First-principles data

DFT-PBEsol run on NiAl (space group Pm-3m), ledge along [001] on the (110)-oriented surface, (430) vicinal model, 14.2 Å terrace width, non-reconstructed one-layer step, energetically preferred edge termination in PBEsol halfway between the chemical potential limits, 8-coordinate Al as its lowest-coordinated atom, aluminum surplus of 0.5 atoms per edge repeat referenced to crystal and terraces finished: decrease in step formation energy per step period upon structural relaxation = 68 meV, number of extra broken bonds per step period relative to the terraces (2.98 Å cutoff) = 2, step-edge repeat length = 2.86 Å, h_step = 2.02 Å
DFT-r2SCAN run on beta-Si3N4 (space group P63/m), interstitial C, net spin 1 μB at charge +1 and 2 μB at charge 0, in a metastable form at charge +1 (remark: a lower electronic state was found; such energies were too low in their lab check) finished: vertical emission energy for recombination of a conduction band electron with the defect in charge state +1 = 1.92 eV, vertical excitation energy from the VBM to the defect level, initial charge state +1 = 3.07 eV
transition-state theory with Eckart tunneling on ωB97M-V//ωB97X-D3(BJ) run on exchange reaction MoOF4(g) + SiH2Cl2(g) → MoH(O)F3(g) + SiHCl2F(g) (remark: not checked against measurements) finished: decadic logarithm of the reaction rate constant in cm³ per molecule per second at 100 °C in the high-pressure limit = -25.4, decadic logarithm of the reaction rate constant in cm³ per molecule per second at 200 °C in the high-pressure limit = -23.1, decadic logarithm of the reaction rate constant in cm³ per molecule per second at 300 °C in the high-pressure limit = -21.7, decadic logarithm of the reaction rate constant in cm³ per molecule per second at 400 °C in the high-pressure limit = -20.6
HSE06-D3(BJ)//r2SCAN+rVV10 run on non-crystalline Al2O3 with 7.2 surface OH groups per square nanometer, reaction [C4H12NSi]* + Ru(tmm)(CO)3 → [C4H12NSi]Ru(tmm)(CO)2* + CO (Ru(tmm)(CO)3 = tricarbonyl(trimethylenemethane)ruthenium) at a full inhibitor layer of bis(dimethylamino)dimethylsilane (bound by SiMe2(NMe2)2 + H* → SiC4H12N* + C2H7N; 1.8 per nm²), simulation cell cross-section 1.11 nm² (remark: not checked against measurements; an unconfirmed saddle; one patch of a glass that a learned potential made; the slab has a lower form) finished: transition-state energy relative to the separated reactants = 1.57 eV, reaction barrier from the adsorbed state = 2.14 eV